At the DFT (LDA) level, a rhombohedral NaSbSeTe(11-20) slab in R3m, no. 160 (t_film = 10.6 Å) (remark: doubtful: it includes the strain energy of another functional's geometry) shows an E_surf of 0.51 J/m².
At the DFT-PBE level, a tetragonal ordered ZnS0.4Se0.6(1 0 0) slab in I-4m2, no. 119 (t_film = 4.0 Å) shows an E_surf of 0.26 J/m².
At the DFT-r2SCAN level, the (110) surface of NiCu2 in Fm-3m (11.4 Å film) (remark: doubtful: it includes the strain energy of another functional's geometry) shows an E_surf of 1.45 J/m².
According to RPBE, a β-PtI2(0 1 0) slab (t_film = 8.5 Å) (remark: doubtful: it includes the strain energy of another functional's geometry) has an E_surf of 0.25 J/m².
According to AM05, a marcasite-type OsP2(0 1 0) slab (t_film = 11.8 Å) (remark: doubtful: it includes the strain energy of another functional's geometry) has an E_surf of 2.15 J/m².
At the DFT-r2SCAN level, a monoclinic CuAl2(1 0 0) slab in C2/m, no. 12 (t_film = 20.1 Å) (remark: doubtful: it includes the strain energy of another functional's geometry) shows an E_surf of 0.93 J/m².
In experiments on Ni (Fm-3m), the mean surface energy is 2.28 J/m² (solid-vapor surface). At the SevenNet-l3i5 (machine-learned potential) level, a cubic Ni(1 1 1) slab in Fm-3m, no. 225 (t_film = 6.0 Å) shows an E_surf of 1.93 J/m².
According to PET-OMat-S (machine-learned potential), a rhombohedral ordered Hg0.8Zn0.2Se0.2Te0.8(11-20) slab in R3m, no. 160 (t_film = 6.7 Å) has an E_surf of 0.13 J/m².
According to MEAM (force field), a L11 PtCo(11-20) slab (t_film = 8.0 Å) has an E_surf of 2.30 J/m².
According to SevenNet-l3i5 (machine-learned potential), the (100) surface of NbVO5 in Pmn21 (3.7 Å film) has an E_surf of 0.45 J/m².
According to PET-MAD-S 1.6 (machine-learned potential), a monoclinic NiPtGe2(0 1 0) slab in P2_1/m, no. 11 (t_film = 5.4 Å) has an E_surf of 1.41 J/m².
According to DFT-PBE, a WC-type NbN(11-20) slab in P-6m2, no. 187 (t_film = 5.9 Å) (remark: doubtful: it includes the strain energy of another functional's geometry) has an E_surf of 2.92 J/m².
According to PET-MAD-S 1.6 (machine-learned potential), an orthorhombic Cs2O(0 0 1) slab in Pnnm, no. 58 (t_film = 10.5 Å) has an E_surf of 0.33 J/m².
According to PET-OMat-S (machine-learned potential), a cubic PdCo(0 0 1) slab in Fd-3m, no. 227 (t_film = 3.8 Å) has an E_surf of 1.71 J/m².
At the revPBE level, a tetragonal NbP(1 1 0) slab in I4_1md, no. 109 (t_film = 7.1 Å) (remark: doubtful: it includes the strain energy of another functional's geometry) shows an E_surf of 2.02 J/m².
According to MACE-MPA-0 (machine-learned potential), a trigonal ordered Mg0.25Cd0.25Zn0.5O(11-20) slab in P3m1, no. 156 (t_film = 5.0 Å) has an E_surf of 0.91 J/m².
According to RPBE, a C40 NbSi2(0001) slab in P6_422, no. 181 (t_film = 11.0 Å) (remark: doubtful: it includes the strain energy of another functional's geometry) has an E_surf of 2.12 J/m².
At the DFT (LDA) level, the (001) surface of AuInSn in C2/m (11.6 Å film) (remark: doubtful: it includes the strain energy of another functional's geometry) shows an E_surf of 0.50 J/m².
According to SevenNet-0 (machine-learned potential), the (001) surface of NiBi2 in C2/m (10.9 Å film) has an E_surf of 0.19 J/m².
At the PET-MAD-S 1.6 (machine-learned potential) level, the (11-20) surface of SrSi2 in R-3m (9.7 Å film) shows an E_surf of 0.99 J/m².
According to DFT-PBEsol, a monoclinic PdPt(1 0 0) slab in C2/m, no. 12 (t_film = 13.7 Å) (remark: doubtful: it includes the strain energy of another functional's geometry) has an E_surf of 1.88 J/m².
According to DFT-PBE, a hexagonal ordered Ta0.5Nb0.5C(11-20) slab in P-6m2, no. 187 (t_film = 9.2 Å) (remark: doubtful: it includes the strain energy of another functional's geometry) has an E_surf of 2.26 J/m².
According to PET-OMat-S (machine-learned potential), a MnP-type PdSi(1 0 0) slab in Pnma, no. 62 (t_film = 8.3 Å) has an E_surf of 1.37 J/m².
At the PET-OMAD-S (machine-learned potential) level, a rhombohedral Ga2NAs(11-20) slab in R3m, no. 160 (t_film = 5.4 Å) shows an E_surf of 0.50 J/m².
At the vdW-DF-C09 level, the (010) surface of HfZr2TiN2 in Amm2 (15.4 Å film) (remark: doubtful: it includes the strain energy of another functional's geometry) shows an E_surf of 2.74 J/m².
According to DFT-PBEsol, a cubic BiLiPd2(1 1 0) slab in Fm-3m, no. 225 (t_film = 4.6 Å) has an E_surf of 0.67 J/m².
According to DFT-PBE, the (100) surface of BaNiS2 in P4/nmm (8.7 Å film) has an E_surf of 0.62 J/m².
As measured, Al2O3 (phase not stated) has a mean surface energy of 0.905 J/m² (polycrystal). According to PET-OMAD-S (machine-learned potential), a trigonal Al2O3(0001) slab in P3_121, no. 152 (t_film = 8.3 Å) has an E_surf of 1.48 J/m².
According to PET-OMat-S (machine-learned potential), the (110) surface of B2 CoAl in Pm-3m (14.1 Å film) has an E_surf of 2.08 J/m².
At the DFT-PBE level, an orthorhombic NiPdCoFe3(0 1 0) slab in Amm2, no. 38 (t_film = 3.7 Å) shows an E_surf of 2.04 J/m².
At the DFT-PBEsol level, the (010) surface of Ta3CN2 in Amm2 (9.2 Å film) shows an E_surf of 3.49 J/m².
At the DFT-PBE level, an orthorhombic Al3Sb2P(1 0 0) slab in Cmc2_1, no. 36 (t_film = 12.5 Å) (remark: doubtful: it includes the strain energy of another functional's geometry) shows an E_surf of 0.52 J/m².